Calculated properties

TM run on orthorhombic Ba2VO3H (space group Immm) finished: computed energy band gap = 0.68 eV
r2SCAN+rVV10 run on orthorhombic SrCuO2 finished: magnetic moment = 0.25 μB/atom
rev-vdW-DF2 run on 2H-tungsten(IV) telluride, at 2 GPa (remark: doubtful: two programs disagree under rev-vdW-DF2) finished: directionally averaged hole effective mass (harmonic mean) = 0.435 m_e
PET-OMat-S (machine-learned potential) run on tetragonal CaCuAsF (space group P4/nmm), -0.5% uniaxial strain along [100] finished: strain-induced change in total energy = 0.148 meV per atom, uniaxial stress (tension positive) = -0.370 GPa
r2SCAN+SOC run on monoclinic SrCd2YTe4 (space group P2/m) finished: density of states N(E) averaged over approximately E_F ± 0.2 eV = 0.503 states/eV per atom
GLLB-SC run on K2NiF4-type Ca2SiO4 (space group I4/mmm), at 16 GPa finished: electron effective mass m* = 0.65 m_e
PBEsol+DMFT run on hexagonal Y3FeIn5 (space group P-62m) (remark: not the ground state) finished: maximum long-time d-shell magnetic moment in the paramagnetic phase = 2.005 Bohr magnetons, instantaneous d-shell moment (maximum over sites) = 2.376 Bohr magnetons
DFT (r2SCAN) run on monoclinic ordered Sc0.375Ga0.125Al0.5N (space group Cm), +2% biaxial strain in the (010) plane finished: directionally averaged hole effective mass (harmonic mean) = 1.165 m_e, strain-induced change in total energy = 9.123 meV per atom, average in-plane normal stress (+ tensile, − compressive) = 6.271 GPa
DFT (LDA) run on ScSb3Se4Te2, two-dimensional (2D) nanosheet (remark: doubtful) finished: electron affinity (EA) = 5.00 eV
DFT-PBEsol run on trigonal K2RuH6 (space group P-3m1) finished: ΔE_f = -0.01 eV/atom
SOGGA run on rhombohedral RuCu3Al3 (space group R3m) finished: density of states N(E) averaged over approximately E_F ± 0.2 eV = 0.561 states/eV per atom
DFT (r2SCAN) run on monoclinic Rb2GeCl4 (space group C2/m) (remark: doubtful) finished: electron effective mass m* = 0.79 m_e
DFT (r2SCAN) run on tetragonal Ir4CoAl5 (space group P4/mmm), +1.2% biaxial strain in the (001) plane finished: strain along the (001) plane normal = -0.879 %
DFT (r2SCAN) run on monoclinic Cs3Au2I (space group C2/c) finished: computed energy band gap = 3.18 eV
TASK run on monoclinic Ti8Si2C3N (space group Cm), +1.5% shear strain between [001] and [010] finished: density of states N(E) averaged over approximately E_F ± 0.4 eV = 0.407 states/eV per atom
DFT-PBEsol run on LaYFe2CGe2 (space group Cm), +1% uniaxial strain along [100], other dimensions held finished: density of states N(E) averaged over approximately E_F ± 0.2 eV = 0.539 states/eV per atom, strain-induced change in total energy = 1.117 meV per atom, uniaxial stress (tension positive) = 2.320 GPa
DFT (r2SCAN) run on Hf3ZrNi4Ga2Sb2 (space group C2), +1.2% uniaxial strain along [001] finished: V/N = 17.8 Å^3/atom
rev-vdW-DF2 run on cubic CS2 (carbon bisulfide) (space group Pa-3) finished: Poisson's ratio (Voigt–Reuss–Hill average) = 0.300
DFT-PBEsol run on trigonal Ca3OTe2 (space group P-3m1) finished: directionally averaged hole effective mass (harmonic mean) = 0.329 m_e
hybrid DFT (HSE06) run on trigonal Zr4Si2CN (space group P-3m1), on the lattice of Ti4Si2CN finished: single-crystal elastic constant C33 = 639.8 GPa, single-crystal elastic constant C44 = 278.6 GPa, Poisson's ratio (Voigt–Reuss–Hill average) = 0.313, longitudinal acoustic velocity (polycrystalline average) = 9.158 km/s, isotropic aggregate V_S = 4.780 km/s, θ_D from elastic constants = 688.6 K
hybrid DFT (HSE06) run on monoclinic Sr2YScCu4Zn4 (space group C2/m), on the lattice of Sr2YScAu4Zn4 finished: density of states N(E) averaged over approximately E_F ± 0.4 eV = 0.646 states/eV per atom
optPBE-vdW run on orthorhombic AgNiCuAl (space group Pmmm) finished: lowest q = 0 optical phonon frequency ν_opt (minus sign if imaginary) = 90.39 cm-1
DFT-PBEsol run on cubic BaTaO3 (space group Pm-3m) finished: Poisson's ratio (Voigt–Reuss–Hill average) = 0.282, longitudinal acoustic velocity (polycrystalline average) = 6.045 km/s, isotropic aggregate V_S = 3.329 km/s, θ_D from elastic constants = 464.0 K
DFT (LDA) run on CO2 (space group Pnma) finished: lowest q = 0 optical phonon frequency ν_opt (minus sign if imaginary) = 77.21 cm-1